| Formula | Space group | System | Theory | Surface formation energy [J m⁻²] |
|---|---|---|---|---|
| Mg₃TiRh₄ (112̄0) surface | #166 | 6.5 Å slab | PET-MAD-S 1.6 (machine-learned potential) | 1.99 |
| MnFe₂Ni (112̄0) surface | #156 | 3.7 Å slab | MEAM (force field) | 2.06 |
| Ir₃Si (101) surface | #140 | 8.7 Å slab | GGA-PBEsol | 2.62 |
| TaCo₂NiSi₅ (112̄0) surface | #156 | 7.6 Å slab | PET-OMat-S (machine-learned potential) | 1.82 |
| NpAs2 | P4/nmm | (100) surface, 3.9 Å film | GGA-PBEsol | 1.35 |
| Co₂Pt (110) surface | #139 | 5.6 Å slab | MACE-MPA-0 (machine-learned potential) | 2.12 |
| Ti₄AlSnC₂ (112̄0) surface | #187 | 6.2 Å slab | PET-OMat-S (machine-learned potential) | 2.08 |
| Y₄N₂S₂Se (010) surface | #12 | 7.6 Å slab | PET-MAD-S 1.6+D3(BJ) (machine-learned potential) | 1.35 |